First-principles data

HfZr2CN2 (space group Imm2), (010) surface, 4.6 Å film / PBE / surface energy σ: 1.59 J/m²
rhombohedral CdSSeZn (space group R3m, #160), (11$\bar{2}$0)-oriented surface, 10.0 Å thick film / MACE-MPA-0 (machine-learned potential) / surface energy σ: 0.20 J/m²
pyrite PdSe$_{2}$, (001)-oriented surface, 12.5 Å thick film / SevenNet-0 (machine-learned potential) / surface energy σ: -0.02 J/m²
orthorhombic ordered NiGe$_{0.5}$Si$_{0.5}$ (space group Pmn2$_{1}$, #31), (100)-oriented surface, 10.2 Å thick film / optB88-vdW (remark: doubtful: it includes the strain energy of another functional's geometry) / surface energy σ: 1.79 J/m²
hexagonal Hf (space group P6/mmm, #191), (0001)-oriented surface, 7.1 Å thick film / revPBE (remark: doubtful: it includes the strain energy of another functional's geometry) / surface energy σ: 1.57 J/m²
ilmenite MgO$_{3}$Ti, (11$\bar{2}$0)-oriented surface, 10.2 Å thick film / PET-OMAD-S (machine-learned potential) / surface energy σ: 1.41 J/m²
monoclinic CoGeNiSi (space group P2$_{1}$, #4), (100)-oriented surface, 9.2 Å thick film / LDA (remark: doubtful: it includes the strain energy of another functional's geometry) / surface energy σ: 1.68 J/m²
monoclinic Cu$_{5}$In$_{3}$O$_{4}$ (space group P2, #3), (100)-oriented surface, 4.5 Å thick film / r²SCAN (remark: doubtful: it includes the strain energy of another functional's geometry) / surface energy σ: 0.54 J/m²
rock-salt PbSe (space group Fm-3m), (001) surface, 18.6 Å film / r²SCAN (remark: doubtful: it includes the strain energy of another functional's geometry) / surface energy σ: 0.22 J/m²
orthorhombic GeNiPdSi (space group Pmn2$_{1}$, #31), (010)-oriented surface, 5.7 Å thick film / SevenNet-l3i5 (machine-learned potential) / surface energy σ: 1.02 J/m²
cubic MgTe (space group F$\bar{4}$3m, #216), (110)-oriented surface, 9.2 Å thick film / PET-OMAD-S+D3(BJ) (machine-learned potential) / surface energy σ: 0.53 J/m²
β-Si3N4 (space group P63/m), (0001) surface, 5.9 Å film / PBE+D3(BJ) (remark: doubtful: it includes the strain energy of another functional's geometry) / surface energy σ: 2.91 J/m²; vs measured: Si3N4 (phase not stated): mean surface energy 1.8 J/m² (clean powder)
L12 Co$_{3}$Ta (space group Pm$\bar{3}$m, #221), (111)-oriented surface, 10.4 Å thick film / EAM (force field) / surface energy σ: 2.07 J/m²
LaCuOSe (space group P4/nmm), (100) surface, 8.1 Å film / SevenNet-0 (machine-learned potential) / surface energy σ: 0.63 J/m²
orthorhombic PtSiZr (space group Pnma, #62), (010)-oriented surface, 5.9 Å thick film / PBE / surface energy σ: 2.22 J/m²
tetragonal O$_{4}$RuTi (space group I4$_{1}$md, #109), (110)-oriented surface, 9.3 Å thick film / PBE (remark: doubtful: it includes the strain energy of another functional's geometry) / surface energy σ: 1.10 J/m²